DFT results

Calculations on the first intermediate in the aqueous cleavage of the Si-N bond of Si(NH2)(OH)2-NH2 (a cluster model of silicon nitride) by OH⁻ (3 further explicit waters, etchant at 1 mol/L, associative path; at this point: adduct) with B3LYP-D4/C-PCM yield a length of the Si–N bond to the leaving group of 1.776 Å.

Calculations on the fourth transition state in the aqueous cleavage of the Si-N bond of SiF3-NHSi(OH)3 (a cluster model of silicon nitride) by HF2⁻ (3 further explicit waters, etchant at 1 mol/L, associative path; at this point: Si-N breaks and H transfer) with B3LYP-D4/C-PCM yield a length of the Si–N bond to the leaving group of 3.048 Å and a magnitude of the unstable-mode frequency of 65 cm^-1.

Calculations on the second transition structure in the reaction where the OH⁻ anion cleaves the Si–N bond of Si(NH$_{2}$)F$_{2}$–NH$_{2}$ (a molecular model of silicon nitride) in water (3 further explicit waters, etchant at 1 mol/L, associative path; at this point: H transfer) with B3LYP-D4/C-PCM yield a length of the Si–N bond to the leaving group of 1.828 Å and a magnitude of the unstable-mode frequency of 466 cm^-1.

Calculations on the second transition state in the aqueous cleavage of the Si-N bond of SiF3-N(SiH3)2 (a cluster model of silicon nitride) by two HF (3 further explicit waters, etchant at 1 mol/L, its parts already together, associative path; at this point: H transfer) with B3LYP-D4/C-PCM yield a length of the Si–N bond to the leaving group of 1.806 Å and a magnitude of the unstable-mode frequency of 528 cm^-1.

With B3LYP-D4/C-PCM, we obtain for the second transition state in the aqueous cleavage of the Si-N bond of Si(NH2)F2-NH2 (a cluster model of silicon nitride) by HF (3 further explicit waters, etchant at 1 mol/L, associative path; at this point: 2 H transfers) a length of the Si–N bond to the leaving group of 1.702 Å and a magnitude of the unstable-mode frequency of 476 cm^-1.

Calculations on the gas-phase reaction Si(CH3)3(N(CH3)2) + cyclo[NHSiH2NHSiH2] → Si(CH3)3(NHSiH2NHSiH2N(CH3)2) (second reactant: a molecular model of a silazane ring of two Si; surface modeled: silicon nitride) with ωB97X-D3(BJ) yield a distance between the Si and N atoms of the reacting bond in the first reactant of 1.74 Å, a first-reactant Mayer bond order for the Si–N bond that undergoes reaction of 1.07 and a Si Hirshfeld charge (first reactant) of 0.41 e.

With B3LYP-D4/C-PCM, we obtain for the first intermediate in the aqueous cleavage of the Si-N bond of Si(OSiH3)(NH2)2-NHSiH3 (a cluster model of silicon oxynitride) by water (3 further explicit waters, in pure water, associative path; at this point: adduct) a length of the Si–N bond to the leaving group of 1.734 Å.

With B3LYP-D4/C-PCM, we obtain for the second transition state in the aqueous cleavage of the Si-N bond of Si(NH2)3-NHSiH3 (a cluster model of silicon nitride) by water (helped by ethylenediamine) (3 further explicit waters, etchant at 1 mol/L, associative path; at this point: H transfer) a length of the Si–N bond to the leaving group of 1.761 Å and a magnitude of the unstable-mode frequency of 858 cm^-1.

Calculations on the transition state of the gas-phase reaction Si(CH3)3(NHSi(CH3)3) + cyclo[NHSiH2NHSiH2] → Si(CH3)3(NHSiH2NHSiH2NHSi(CH3)3) (singlet path; second reactant: a molecular model of a silazane ring of two Si; surface modeled: silicon nitride) with ωB97X-D3(BJ) yield a Si-N distance (longer forming bond) of 1.94 Å and a Si-N Mayer bond order (longer forming bond) of 0.74.

With B3LYP-D4/C-PCM, we obtain for the third intermediate in the aqueous cleavage of the Si-N bond of Si(NH2)2F-NHSiH3 (a cluster model of silicon nitride) by acetic acid (3 further explicit waters, etchant at 1 mol/L, associative path; at this point: adduct) a length of the Si–N bond to the leaving group of 1.714 Å, a Si-O bond length (entering group) of 1.648 Å and an angle between the newly formed bond and the leaving-group bond of 128 deg.

Calculations on the sixth transition state in the aqueous cleavage of the Si-N bond of Si(NH2)3-NHSi(CH3)3 (a cluster model of SiCN) by acid hydrolysis with H3O⁺ (3 further explicit waters, etchant at 1 mol/L, associative path; at this point: Si-N breaks) with B3LYP-D4/C-PCM (remark: the vibrations don't confirm a saddle) yield a length of the Si–N bond to the leaving group of 3.185 Å and a magnitude of the unstable-mode frequency of 29 cm^-1.

Calculations on the fourth transition state in the aqueous cleavage of the Si-N bond of Si(NH2)2F-N(SiH3)2 (a cluster model of silicon nitride) by water (3 further explicit waters, in pure water, associative path; at this point: Si-O forms and H transfer) with B3LYP-D4/C-PCM yield a length of the Si–N bond to the leaving group of 1.748 Å, a magnitude of the unstable-mode frequency of 59 cm^-1, a d(Si–O) of the forming bond of 2.839 Å and a ∠(forming bond, bond to LG) of 173 deg.